Task: estimate the optB88-vdW//rev-vdW-DF2 result for the reaction Rh(EtCp)(cod)* + O* → Rh(cod)* + cyclo[C(CH2CH3)(O)CHCHCHCH]* on Rh(111) (cod: 1,5-cyclooctadiene) (remark: the same calculation in rev-vdW-DF2 missed its lab check; the path may rise further; only an estimate, as no saddle converged).
Answer: activation energy relative to the separately adsorbed reactants 0.73 eV

Task: estimate the optB88-vdW//rev-vdW-DF2 result for the elementary step Mo(CH2CHCH2)2* + O* → Mo(CH2CHCH2)* + CH2CH(CH2)O* on Mo(110) (remark: the same calculation in rev-vdW-DF2 missed its lab check; only an estimate, as no saddle converged).
Answer: activation energy relative to the separately adsorbed reactants 2.60 eV

Q: What does r²SCAN+rVV10//rev-vdW-DF2 give for the loss of one Cl from adsorbed cyclopentadienyltitanium trichloride to AlH3* producing CpTiCl2* and AlH3Cl* on Al-terminated γ-TiAl(110) (remark: the same calculation in rev-vdW-DF2 missed its lab check; the energy of spin polarization is rev-vdW-DF2's; the path may rise further; only an estimate, as no saddle converged; the slab's lower magnetic state isn't used; further bonds break past the saddle)?
A: The activation energy relative to the separately adsorbed reactants is 0.36 eV.

Task: estimate the RPBE//rev-vdW-DF2 result for the elementary step CH3CH* + O* → CH3C* + OH* on Ru(0001).
Answer: activation energy relative to the separately adsorbed reactants 1.50 eV

Task: estimate the r²SCAN+rVV10//rev-vdW-DF2 result for the reaction Cu(hfac)(vtms)* + O* → Cu(CF3C(O)CC(CF3)O)(vtms)* + OH* on Cu(111) (hfac: hexafluoroacetylacetonate, vtms: vinyltrimethylsilane, SiC5H12) (remark: the same calculation in rev-vdW-DF2 missed its lab check).
Answer: activation energy relative to the separately adsorbed reactants 1.27 eV

Q: What does rev-vdW-DF2 give for the elementary step CH2CH(CH)O* + O* → CHCH(CH)O* + OH* on Ir(211) (remark: this method missed its lab check)?
A: The activation energy relative to the separately adsorbed reactants is 1.58 eV.

Q: What does rev-vdW-DF2 give for the reaction Ta(NH)Br* + H* → Ta(NH)* + HBr* on N-terminated ε-TaN(10-11) (remark: this method missed its lab check; only an estimate, as no saddle converged; the top lies below the separated reactants or products)?
A: The activation energy relative to the separately adsorbed reactants is 2.60 eV.